Calculated properties

## Ti2As (Pnma), (001) surface plane, film thickness 16.3 Å
DFT (r2SCAN) results
work function: 4.0 eV

## NbV4W5 (P4/mmm), (110) surface, 8.7 Å film
DFT (LDA) results
work function: 4.6 eV